Computed values

Compound, Space group, Case, measured, Functional, Remark, Result
Li3LaTe3, R-3, -, -, r2SCAN+rVV10, -, "constant-volume specific heat (Cv, 298 K) 0.299 kJ/(kg K)"
YScO3, P6_3cm, -, "YScO3 (perovskite, Pnma): density 4.931 g/cm³ (from unit-cell volume)", DFT-r2SCAN, -, E_hull 24 meV atom⁻¹; crystal binding energy relative to isolated atoms 7.18 eV per atom; crystal density 4.52 g/cc
In7S10, R32, evaluated at temperature T = 300 K, -, r2SCAN+rVV10, -, wavenumber below which modes carry 50% of the heat in a polycrystal with 100 nm grains 25 cm-1; wavenumber below which modes carry 90% of the heat in a polycrystal with 100 nm grains 66 cm-1
As2Se3, P-1, holes in the valence band, -, r2SCAN+SOC, -, thermopower S with 1e+18 carriers/cm³ at 600 K 600 uV/K; thermopower S with 1e+19 carriers/cm³ at 600 K 402 uV/K; thermopower S with 1e+20 carriers/cm³ at 600 K 210 uV/K; thermopower S with 1e+21 carriers/cm³ at 600 K 61 uV/K
La2HfN2Te2, I4/mmm, -, -, DFT-r2SCAN, -, position of the strongest infrared absorption band 35 cm-1; intensity of the strongest IR band 5878 km/mol; total integrated IR intensity 11643 km/mol; wavenumber of the highest-lying longitudinal polar phonon 564 cm-1
Nb3Co2Si, Fd-3m, -, -, DFT-r2SCAN, -, average vibrational frequency of the niobium atoms 156 cm-1; average vibrational frequency of the cobalt atoms 217 cm-1; average vibrational frequency of the silicon atoms 337 cm-1
Sm3NiAlS7, P6_3, evaluated at temperature T = 600 K, -, DFT-r2SCAN, -, κ_lat 1.0 W/mK; isotopically pure lattice thermal conductivity 1.0 W/mK; κph with boundary scattering for 100 nm grains 0.84 W/mK; thermal diffusivity of the lattice 0.52 mm²/s; volumetric heat capacity at constant volume 1.91 MJ/(m³ K); heat-capacity-weighted mean anharmonic linewidth relative to frequency (%) 4.6
Dy(OH)2Cl, P21/m, at 300 K, -, r2SCAN+rVV10, -, κph ∥ a 4.5 W/mK; lattice contribution to the b-axis thermal conductivity 7.4 W/mK; κph ∥ c 3.3 W/mK
CdZnSe2, R3m, -, -, r2SCAN and r2SCAN+rVV10, -, electronic contribution to the dielectric constant 6.54; phonon contribution to the static permittivity 3.31; refraction index 2.56; birefringence 0.020; normal-incidence reflectance below the band gap 0.192; electronic part of the polarisability (αel) 15.7 Å³ per formula unit
m-Nb12O29, -, -, -, DFT-r2SCAN, "has imaginary modes; may be too low, without LO-TO splitting", highest lattice vibrational frequency 968 cm-1
K2AgAs, Cmcm, evaluated at temperature T = 300 K, -, r2SCAN+rVV10, -, median free path ℓ of the phonons that carry heat 12 nm; median heat-carrier speed 1.7 km/s; median τph (heat carriers) 6.6 ps
Rb2PtAs2, Cmcm, evaluated at temperature T = 300 K, -, r2SCAN+rVV10, -, frequency ω at which the normalized cumulative κL reaches 50% 22 cm-1; frequency ω at which the normalized cumulative κL reaches 90% 77 cm-1